Calculated properties

* ZrPdSi in Pnma, Sc substituting for Zr, 1 in 8: PET-OMat-S (machine-learned potential) substitution energy 0.06 eV
* indium gallium antimonide InGa5Sb6 in P2, No. 3, Sn_Sb defect (next to 3 Ga and 1 In), substitution level 1/12: PET-OMat-S (machine-learned potential) substitution energy 0.44 eV
* chalcopyrite silver aluminium telluride, P_Te defect, substitution level 1/16: AM05 (remark: doubtful: it includes the strain energy of another functional's geometry) substitution energy 0.93 eV
* Ca-Ni-Zn compound Ca3Ni7Zn2 in C2/m, No. 12, Cu_Zn defect, substitution level 1/6: r²SCAN+rVV10 substitution energy 0.47 eV
* Ag2CuSbS4 in I-42m, No. 121, P_S defect, substitution level 1/16: SevenNet-l3i5 (machine-learned potential) substitution energy 0.83 eV
* delafossite YCuO2 in R-3m, Au substituting for Cu, 1 in 7: LDA (remark: doubtful: it includes the strain energy of another functional's geometry) substitution energy 0.63 eV
* cesium nickel sulfide Cs2Ni3S4 in P6_3/mmc, No. 194, Li_Ni defect, substitution level 1/12: MACE-MPA-0 (machine-learned potential) substitution energy -0.61 eV
* Ba-Zn-Ga compound BaZn3Ga4 in P4/mmm, No. 123, Cd_Ga defect, substitution level 1/16: HSE06 (remark: doubtful: it includes the strain energy of another functional's geometry) substitution energy 0.34 eV
* magnesium zinc tin arsenide MgZnSn2As4 in I-4, No. 82, Pb_Sn defect (site 1 of 2), substitution level 1/10: vdW-DF-cx (remark: doubtful: it includes the strain energy of another functional's geometry) substitution energy 0.73 eV
* 1T-platinum ditelluride, B_Pt defect, substitution level 1/18: MACE-MPA-0 (machine-learned potential) substitution energy 3.25 eV
* magnesium indium aluminum telluride MgInAlTe4 in I-4, No. 82, Ti_In defect, substitution level 1/5: LDA (remark: doubtful: it includes the strain energy of another functional's geometry) substitution energy 0.41 eV
* dinickel germanide in P6_3/mmc, No. 194, Pb_Ge defect, substitution level 1/12: vdW-DF2 (remark: doubtful: it includes the strain energy of another functional's geometry) substitution energy 1.55 eV
* vanadium nickel silicide VNi2Si3 in P-4m2, No. 115, Nb_V defect, substitution level 1/4: PBEsol substitution energy 0.04 eV
* Cd2HgSSe2 in P3m1, Sb substituting for Se (next to 1 Cd and 3 Hg), 1 in 8: HSE06 (remark: doubtful: it includes the strain energy of another functional's geometry) substitution energy 1.77 eV
* lithium strontium phosphide LiSrP in P-6m2, No. 187, Lu_Sr defect, substitution level 1/8: optPBE-vdW (remark: doubtful: it includes the strain energy of another functional's geometry) substitution energy 0.77 eV
* hafnium indium antimonide Hf6InSb in Pm-3, No. 200, Pb_Sb defect, substitution level 1/4: PET-OMat-S (machine-learned potential) substitution energy 0.94 eV
* dysprosium rhodium silicide DyRh2Si2 in I4/mmm, No. 139, Zr_Dy defect, substitution level 1/5: SevenNet-0 (machine-learned potential) substitution energy 0.68 eV
* titanium copper sulfide TiCu3S4 in P-43m, No. 215, Cl_S defect, substitution level 1/16: PBEsol substitution energy -0.76 eV
* indium(III) antimonide, Na_In defect, substitution level 1/16: MACE-MPA-0+D3(BJ) (machine-learned potential) substitution energy 0.41 eV
* In3Ga3As4Sb2 in Pmm2, No. 25, Sn_Sb defect (next to 4 In), substitution level 1/4: HSE06 (remark: doubtful) substitution energy 0.85 eV
* Mg-Rh-Zn-In compound MgRh4Zn2In in P4/mmm, No. 123, Al_Mg defect, substitution level 1/4: HSE06 substitution energy -1.79 eV
* magnesium lanthanum rhodium silicide MgLaRhSi2 in I-4m2, No. 119, Zn_Si defect, substitution level 1/10: r²SCAN substitution energy 1.23 eV
* Ca3WO6 in R-3, Br substituting for O (site 2 of 2), 1 in 24: r²SCAN substitution energy 3.64 eV
* vanadium gold silicide V12AuSi3 in Pmmm, No. 47, Ta_V defect (site 4 of 5), substitution level 1/24: HSE06 (remark: doubtful: it includes the strain energy of another functional's geometry) substitution energy 0.38 eV